Relaxed structures from a DFT study of Ti(CH3CH(CH3)O)3 adsorbed on N/Ti-terminated TiN(100)

They can include metastable forms and reference structures, such as a clean host or a free molecule. Learned potentials proposed many of the starting structures, and made any amorphous part.

A slab (C9H21N60O3Ti61), relaxed in rev-vdW-DF2 with the first 60 atoms held:
154
Lattice="12.3329 0 0 -5.8037 10.882 0 0 0 25" pbc="T T F"
N 0.01 0 6
Ti 7.627 0.363 6
N 2.912 0.726 6
Ti 10.529 1.088 6
N 5.814 1.451 6
Ti 1.098 1.814 6
N 8.716 2.176 6
Ti 4 2.539 6
N -0.715 2.902 6
Ti 6.902 3.265 6
N 2.186 3.627 6
Ti 9.804 3.99 6
N 5.088 4.353 6
Ti 0.373 4.715 6
N 7.99 5.078 6
Ti 3.275 5.441 6
N -1.441 5.804 6
Ti 6.177 6.167 6
N 1.461 6.529 6
Ti -3.255 6.892 6
N 4.363 7.255 6
Ti -0.353 7.617 6
N 7.265 7.98 6
Ti 2.549 8.343 6
N -2.166 8.706 6
Ti 5.451 9.068 6
N 0.736 9.431 6
Ti -3.98 9.794 6
N 3.637 10.156 6
Ti -1.078 10.519 6
Ti 0.01 0 8.115
N 7.627 0.363 8.115
Ti 2.912 0.726 8.115
N 10.529 1.088 8.115
Ti 5.814 1.451 8.115
N 1.098 1.814 8.115
Ti 8.716 2.176 8.115
N 4 2.539 8.115
Ti -0.715 2.902 8.115
N 6.902 3.265 8.115
Ti 2.186 3.627 8.115
N 9.804 3.99 8.115
Ti 5.088 4.353 8.115
N 0.373 4.715 8.115
Ti 7.99 5.078 8.115
N 3.275 5.441 8.115
Ti -1.441 5.804 8.115
N 6.177 6.167 8.115
Ti 1.461 6.529 8.115
N -3.255 6.892 8.115
Ti 4.363 7.255 8.115
N -0.353 7.617 8.115
Ti 7.265 7.98 8.115
N 2.549 8.343 8.115
Ti -2.166 8.706 8.115
N 5.451 9.068 8.115
Ti 0.736 9.431 8.115
N -3.98 9.794 8.115
Ti 3.637 10.156 8.115
N -1.078 10.519 8.115
N 0.01 0.002 10.242
Ti 7.625 0.363 10.219
N 2.914 0.727 10.241
Ti 10.528 1.087 10.218
N 5.819 1.457 10.248
Ti 1.103 1.814 10.216
N 8.718 2.181 10.244
Ti 4.003 2.534 10.219
N -0.719 2.904 10.243
Ti 6.913 3.287 10.237
N 2.182 3.63 10.245
Ti 9.796 4.017 10.227
N 5.087 4.353 10.242
Ti 0.353 4.728 10.234
N 7.987 5.078 10.25
Ti 3.274 5.44 10.215
Ti 6.191 6.16 10.22
N 1.461 6.531 10.242
N 4.364 7.254 10.245
Ti -0.364 7.606 10.221
Ti 2.548 8.349 10.215
Ti 5.447 9.072 10.218
N 0.732 9.43 10.245
Ti -3.977 9.792 10.222
N 3.633 10.161 10.242
Ti -1.08 10.519 10.216
N -1.437 5.804 10.252
N 7.269 7.977 10.259
N -2.17 8.697 10.258
Ti -3.248 6.86 10.378
Ti 0.01 0.017 12.234
Ti 2.904 0.742 12.236
Ti 5.81 1.451 12.237
Ti 8.722 2.163 12.233
Ti -0.715 2.887 12.23
Ti 2.184 3.63 12.236
Ti 5.068 4.354 12.232
Ti 1.476 6.54 12.231
Ti 4.346 7.25 12.233
Ti 0.755 9.437 12.236
Ti 3.64 10.158 12.238
Ti 7.195 8.025 12.253
Ti -2.125 8.776 12.254
N 7.629 0.365 12.392
N 10.529 1.088 12.393
N 1.099 1.816 12.399
N 3.997 2.542 12.391
N 6.882 3.241 12.376
N 9.809 3.966 12.36
N 0.399 4.706 12.376
Ti 7.957 5.032 12.363
N 3.273 5.443 12.394
Ti -1.389 5.773 12.364
N 6.15 6.175 12.367
N -0.334 7.637 12.366
N 2.549 8.348 12.393
N 5.447 9.074 12.402
N -3.984 9.806 12.386
N -1.076 10.528 12.403
N -3.256 6.898 12.477
Ti -3.204 6.651 14.425
O 7.941 5.148 14.492
O -1.446 5.888 14.495
H 6.149 4.228 14.849
H 0.559 5.945 14.9
H -3.783 10.066 14.896
H -0.215 3.589 14.993
H 7.984 2.566 15.063
H 6.29 9.124 15.313
C 7.066 4.499 15.415
C -0.386 5.706 15.434
O -3.592 8.104 15.441
C -3.949 9.434 15.791
C 7.72 3.217 15.911
C -0.34 4.247 15.868
H 6.208 6.352 16.137
H -0.571 7.706 16.247
C 6.904 9.486 16.152
H -1.274 3.97 16.382
H 6.6 10.521 16.377
H 8.639 3.446 16.473
H 0.506 4.071 16.549
C 6.682 5.446 16.541
H 7.034 2.66 16.567
C -0.543 6.666 16.603
H -1.992 9.876 16.613
C -3.047 9.916 16.92
H 6.699 8.861 17.035
H 7.572 5.75 17.118
H 2.513 0.074 17.186
H 5.976 4.957 17.229
H -1.477 6.463 17.152
H 0.298 6.559 17.305
H -3.177 9.285 17.813
